Computed values

β-gallium sesquioxide, S(O)–v(Ga) center, with the Ga site 4-coordinated by O (⟨d⟩ = 1.84 Å) and the O site 3-coordinated by Ga (⟨d⟩ = 1.87 Å), net spin moment 1 μ_B at q = +2, 0 μ_B at q = +1, q = +1 metastable by DD-r²SCAN (remark: it has rearranged away from the named sites; one charge is never the lowest (negative U); the same atoms are lower as another defect; such values missed their lab check) -> vertical emission energy for radiative electron capture at charge state +2 0.14 eV, vertical absorption energy for exciting an electron from the defect at charge +1 to the conduction band 3.41 eV
reaction Mo((CH3)3CN)2(N(CH3)2)2(g) + Si2H6(g) → MoSi2(s) + 2 (CH3)3CNH2(g) + 2 CH3NCH2(g) + 2 H2(g) by r²SCAN+rVV10//rev-vdW-DF2 (remark: this method missed its lab check, putting depositions too far uphill) -> electronic energy of reaction -1.12 eV, free energy change of the reaction at 200 °C, 1 bar of each gas -3.61 eV, free energy change of the reaction at 300 °C, 1 bar of each gas -4.12 eV, free energy change of the reaction at 400 °C, 1 bar of each gas -4.62 eV
an Al vacancy near the interface of pseudomorphic Al0.25Ga0.75N on GaN(0001), 3.5 Å into the Al0.25Ga0.75N from interface 2, the N face, (000-1), of GaN against Al0.25Ga0.75N, at a site bonded to 4 N by HSE06 (remark: one site in one model; the defect moves or rebonds away from this site) -> net spin moment, q = +4 1 Bohr magnetons, shortest N-N distance across the vacancy in charge state +4 1.26 angstrom, largest atomic Hirshfeld spin population, on N, charge state +4 0.76 Bohr magnetons
the reaction cyclo[CCHCHCHCH]* → cyclo[CCCHCHCH]* + H* on Mo/N-terminated β-Mo2N(001) by r²SCAN+rVV10//rev-vdW-DF2 (remark: the same calculation in rev-vdW-DF2 missed its lab check) -> transition-state energy relative to the adsorbed reactant 0.59 eV
a-In-Ga-O (cation ratio In:Ga = 1:5), Ga atom (bonded to 4 O; 3.83 Å from the defect) at an O vacancy holding one H (charge +1; as H on metal; the missing O was bonded to 1 In and 2 Ga; nearest metals Ga at 1.7 Å, In at 2.1 Å, Ga at 2.3 Å, Ga at 3.2 Å and Ga at 3.4 Å) by r2SCAN (remark: such values missed their lab check; a learned potential made the glass) -> ⁷¹Ga C_Q -24.5 MHz, electric field gradient asymmetry parameter 0.30
elemental silicon, B(Si)–Se(Si) center, minimum-energy configuration at every charge state by DD-r²SCAN -> relaxation volume of the defect with charge 0 -11.0 Å^3, dE_f/dε for biaxial strain in the (001) plane, tension positive, q = 0 86 meV/%, strain sensitivity of the defect formation energy under [110] uniaxial tensile stress, signed minimum over orientations (q = 0) 28 meV/%, strain sensitivity of the defect formation energy under [110] uniaxial tensile stress, signed maximum over orientations (q = 0) 53 meV/%
bare Pd(111), ordered monolayer of the amine C6H7N (R-NH2 → RNH2*, R = phenyl), 3.81 molecules per nm², 2 per cell by rev-vdW-DF2 (remark: this kind of calculation missed its lab check; r2SCAN+rVV10's magnetism here may be an artefact) -> monolayer height, measured from the uncoated surface's highest atom to the molecules' highest atom with H omitted 5.0 angstrom
hydroxylated monoclinic-phase ZrO₂(001) at 7.5 bridging OH per nm², reaction O-AlMe(OiPr)* + H2O → O-Al(OH)(OiPr)* + CH4 (co-reactant's ligand exchange; following O-H* + AlMe2(OiPr) → O-AlMe(OiPr)* + CH4; the grafted Al is bonded to two O and one OH of the surface), calculated in a cell of 1.07 square nanometers by HSE06-D3(BJ)//r²SCAN+rVV10 (remark: not checked against measurements) -> initial-state adsorption energy ΔE_ads (negative if energetically favourable) -0.93 eV, reaction energy with reactants and products at infinite separation -0.91 eV, final-state energy with the by-product desorbed, referenced to the isolated reactants (best site found) -1.48 eV, energy of the adsorbed products relative to the separated reactants, prior to desorption -1.09 eV, energy cost of releasing the product molecule from the surface into the gas phase 0.18 eV
polar Pca2₁ Hf₀.₅Zr₀.₅O₂ containing Sr on 3.12% of cation sites together with compensating O-site vacancies on 1.56% of O sites, polar-phase (111) in-plane lattice, ε∥ = +2%, this phase in its lowest-energy epitaxial orientation, single quasirandom Zr₁₆Hf₁₅SrO₆₃ supercell by r2SCAN (remark: not checked against measurements) -> energy difference from the polar Pca2_1 film, E − E_film(Pca2_1) 0.0 meV per formula unit
an As dangling bond (backed by two Ga and one In) near the interface of Al2O3 on In0.5Ga0.5As(110), 1.1 Å into the In0.5Ga0.5As from interface 2, the lower (110) face of In0.5Ga0.5As against Al2O3, total charge 0, reaction: As-H → bare As + H in a nearby bond by HISS + transition-state theory with a kT/h prefactor (remark: one path at one site in one model; the bonds that change differ from those named; not checked against measurements) -> log10(kf/s⁻¹) with zero-point energy correction at 125 °C 1.1, log10(kf/s⁻¹) with zero-point energy correction at 400 °C 6.2
α-cristobalite SiO2(101) with 4.9 single silanols per nm², O atom (in C3H9O4Si; bonded to O and Si) of the adsorbed product of the step O-SiHMe(OEt)* + O3 → O-SiH(OEt)(OOOMe)* (earlier: SiHMe(OEt)2 binds at O-H and loses OEt as EtOH), coverage 0.61 per nm² by r²SCAN ΔSCF on r²SCAN+rVV10 geometries (remark: not checked against measurements; the product may have lower forms; less sure, as electrons probably drifted into a level that the hole pulls down) -> O 1s BE shift (reference: O attached to O in O₃ vapor) -3.41 eV, ΔBE_final-state(O 1s) relative to O bonded to O in O₃(g) -1.80 eV
polar Pca2₁ HfO₂ containing Er on 6.25% of cation sites together with compensating O-site vacancies on 1.56% of O sites, (111) epitaxial film, biaxial strain of +2%, alloy modelled by one Hf₃₀Er₂O₆₃ SQS, spatially uniform switching via a tetragonal structure by r²SCAN+rVV10 (remark: the tetragonal structure is distorted; 4f levels left out) -> cell volume per cation at the saddle point 33.95 Å^3, calculated bandgap (at the transition state) 4.27 eV
amorphous HfO2 with 6.7 OH per nm², S atom (bonded to 4 F) of intact adsorbed SF4, coverage 0.84 per nm² by r²SCAN on r²SCAN+rVV10 geometries (remark: one small patch, and a learned potential made the glass) -> ground-state partial charge on S from Bader analysis 2.53 e
a-Ga-Zn-O (cation ratio Ga:Zn = 2:1), O atom (bonded to 2 Ga and 1 Zn; 2.50 Å from the defect) at an O vacancy holding one H (charge +1; as H on metal; the missing O was bonded to 3 Ga; nearest metals Ga at 1.6 Å, Ga at 2.2 Å, Ga at 2.7 Å, Zn at 3.2 Å and Ga at 3.5 Å) by HSE06 on r²SCAN geometries (remark: such values missed their lab check; a learned potential made the glass; the sign means little, as η is near 1) -> C_Q(¹⁷O) -4.61 MHz
zinc monoxide, Si(Zn)–v(O) center, total magnetic moment 1 μB for q = +3 and 0 μB for q = +2 by HISS (remark: one charge is never the lowest (negative U); the pair isn't bound at some charges; from an extrapolated curve; such barriers missed their lab check, and real ones can be far lower) -> classical electron trapping barrier from configuration-coordinate potential energy curves, defect charge +3 before capture 0.10 eV
Mo atom inserted into amorphous CaMgSi₂O₆, in charge state +4, EF = (E_VBM + E_CBM)/2, averaged over the most favourable site per cell by r²SCAN+rVV10 on r²SCAN geometries (remark: not checked against measurements; a learned potential made the glass) -> solution energy relative to bulk Mo 2.48 eV, insertion energy relative to an isolated Mo atom -3.51 eV
polar Pca2₁ HfO₂ containing Ba on 6.25% of cation sites together with compensating O-site vacancies on 3.12% of O sites, polar-phase (001) in-plane lattice, ε∥ = -2%, this phase in its lowest-energy epitaxial orientation, single quasirandom Hf₃₀Ba₂O₆₂ supercell by PBEsol (remark: not checked against measurements) -> smallest of the three pseudocubic lattice parameters 4.916 angstrom, intermediate pseudocubic lattice parameter 5.168 angstrom, pseudocubic long-axis length 5.293 angstrom
W-on-In substitutional defect near the amorphous HfO₂/amorphous In₃GaZn₂O₈ heterointerface, interface 2, depth 0.7 Å into a-In₃GaZn₂O₈, 6 oxygen neighbors by TASK (remark: one site in one model; shallow levels aren't counted; includes a wider rearrangement of the stack) -> Fermi-level-independent charge state in the band gap of amorphous In₃GaZn₂O₈ 3 e
reaction Ru(C2H5)Cp(CO)2* + H* → Ru(C2H5)(CO)2* + CpH* on Ru(10-15) precovered with 11.8 H per nm², 1.69 nm² of surface per periodic cell by RPBE//rev-vdW-DF2 (remark: only an estimate, as no saddle converged; it binds differently on the clean surface; the clean surface's cell may differ in width; the clean surface's value is doubtful) -> transition-state energy relative to that on the clean surface, both referenced to the gas phase 2.72 eV
amorphous carbon-doped silicon oxide (SiCOH) with a methyl/Si molar ratio of unity (represented by Si₂₂C₂₂O₃₃H₆₆), reaction Si-CH3 + HBr → Si-Br + CH4 of one molecule with one Si-CH3 bond, mean from a sample of 3 typical bonds by r²SCAN on r²SCAN+rVV10 geometries (remark: barely checked against measurements; the glass is a bond-switching model; probably about 0.2 eV too low, to judge by coupled cluster on molecules) -> transition-state energy relative to the gas-phase molecule and pristine glass 1.80 eV, activation barrier ΔE‡ referenced to the molecule's most stable precursor state at the bond 1.77 eV
gas-phase ligand-exchange reaction SiH₂ClCH₃ + AlH₃ → SiH₃Cl + AlH₂(CH₃) by ωB97M-V//ωB97X-D3(BJ) (remark: not checked against measurements) -> ΔH‡ (298 K, singlet path, vs. separated reactants) 79.3 kJ mol⁻¹
the aqueous cleavage of the Si-Ge bond of Si(GeH3)2(OH)-GeH3 (a cluster model of SiGe) by HF2⁻ with NH4⁺, 3 further explicit waters, etchant at 1 mol/L, its parts already together, associative path by r²SCAN-D4/SMD//B3LYP-D4 (remark: this method missed its lab check; ωB97M-V's barriers for Ge and SiGe are far above those from measured etch rates) -> ΔG‡(25 °C, largest rise from reactants or any earlier minimum) 63.3 kJ mol⁻¹, log10 k (Eyring, per bond, k in s⁻¹, 25 °C, 1 M preassociated etchant) 1.7
the gas-phase ligand exchange SiH3OCH3 + AlH3 → SiH4 + AlH2(CH3O) by r²SCAN-D4//ωB97X-D3(BJ) (remark: not checked against measurements) -> 298 K reaction enthalpy -57.9 kJ mol⁻¹
hexagonal lanthanum sesquioxide [P3̄m1], Si(La)–Hᵢ center, charge 0, Cs symmetry, local vibrational mode: the 3rd highest of 7, shared by the defect's H and Si by r2SCAN -> mode kinetic energy fraction on the defect Si 0.35, highest single-atom kinetic energy fraction of the mode among 3 O neighbors at 1.65 Å from the defect Si atom 0.32, mode kinetic energy fraction on the defect H 0.20, fraction of the mode's kinetic energy on an O atom 1.65 Å from the defect's Si (2nd largest fraction among 3 such atoms) 0.05, proportion of the vibrational mode's kinetic energy carried by an O neighbour 1.65 Å away from the Si of the defect (3rd greatest share of 3 such neighbours) 0.05, angle of the mode eigenvector to the crystallographic c axis at the defect's silicon atom 86 °
heavily doped InSb (F-43m) with 6.25% substitution of In by Si ([Si] = 9.0×10²⁰ cm⁻³), neutral dopants in a periodic supercell, lattice constants fixed at the undoped r2SCAN+rVV10 values, without SOC by LAK on r²SCAN geometries (remark: the same calculation in HSE06 missed its lab check) -> calculated band gap change of the undoped host at the same electron concentration in a jellium background -0.010 eV
cubic scandium sesquioxide, La diffusing interstitially, path: the lowest for long-range travel, charge +3 by HSE06 (remark: a rival form or path lies close; not checked against measurements) -> lowest principal value of the elastic dipole difference, saddle point minus orientation-averaged ground state (positive = expansive) 2.7 eV, intermediate principal component of the activation elastic dipole, saddle point minus orientation-averaged ground state (positive if it expands the crystal) 9.4 eV, ΔP_max, largest principal elastic dipole of the transition state after subtracting the orientation-averaged ground-state dipole (positive for dilatation of the crystal) 13.2 eV
MgZnO2 (Pmc21) with Sb on 6.25% of the Mg sites (1.3×10²¹ cm⁻³), ordered alloy, periodic array of neutral dopants, at the undoped r2SCAN lattice, site symmetry m, no spin-orbit coupling by r2SCAN (remark: not checked against measurements; another form is close in energy, and other methods may prefer it) -> EF relative to the CB edge (undoped host, equal number of excess electrons, jellium countercharge) 1.101 eV
α-aluminum(III) oxide [R3̄c], v(O)–v(O) center, total magnetic moment 1 μB for q = +3 and 0 μB for q = +2 by HISS (remark: one charge is never the lowest (negative U); a lower electronic state was found; the pair isn't bound at some charges; such values missed their lab check) -> photoluminescence linewidth at 0 K for recombination of a conduction-band electron with the defect in charge state +3 0.71 eV, emission linewidth at 0 K for hole capture by the +2 charge state 0.74 eV
clean (101̄0)-oriented AlN surface, Si atom (in H7NSi3; bonded to 2 H and N, and to N of the surface; one of 2 alike) of reacted trisilylamine (split into H7NSi3 (on N) and 2 × H (on Al)), 1.08 nm⁻² coverage by r²SCAN on r²SCAN+rVV10 geometries (remark: other products may be lower) -> ground-state partial charge on Si from Bader analysis 2.85 e, Q_Bader of Si (final state, incl. core-hole charge) 2.37 e, number of electrons gained by the adsorbate on core-hole formation from Bader analysis, which overestimates the charge transfer 0.45
Ba,Ta:Hf₀.₅Zr₀.₅O₂, orthorhombic Pbcn, 3.12% Ba + 6.25% Ta on cation sites, relaxed lattice parameters and positions (zero stress), one Zr₁₅Hf₁₄Ta₂BaO₆₄ SQS, no configurational averaging by PBEsol (remark: not checked against measurements) -> energy above the polar orthorhombic phase (Pca2_1) 66.1 meV per formula unit
amorphous In-Zn oxide (In:Zn = 5:1), In atom (with a share of the trapped electrons; neighbours O at 2.15, 2.31 and 2.47 Å; nearest metal In at 2.91 Å; 2.2 Å from the defect) at an O vacancy holding one H (charge -1; as H on metal; the missing O was bonded to 4 In; nearest metals In at 2.0 Å, In at 2.2 Å, In at 2.3 Å, In at 2.4 Å and Zn at 3.3 Å) by LAK ΔSCF on r²SCAN geometries (remark: not checked against measurements; a learned potential made the glass; it may ionize in a larger cell; metals trap two of the electrons, and in HSE06 such forms are almost never as stable as charge +1; without the cell's charged background, about 0.2 eV higher per unit of positive charge) -> ΔBE(In 3d) relative to the In mean in the defect-free film -0.27 eV
1st TS of Sc-N scission in ScN wet etching (etchant HCl, water solvent, cluster model ScCl₂(H₂O)-NHSc(OH)₂(H₂O)), 3 further explicit waters, etchant at 1 mol/L, its parts already together, a path on which the metal first binds the new group; at this point: Sc-Cl forms by ωB97M-V/SMD//B3LYP-D4 -> Sc-N Wiberg bond order (bond to the leaving group) 0.47, intrinsic atomic orbital (IAO) charge on the Sc center 1.16 e, intrinsic atomic orbital (IAO) charge of the departing nitrogen -1.00 e, forming-bond Sc–Cl Wiberg index 0.09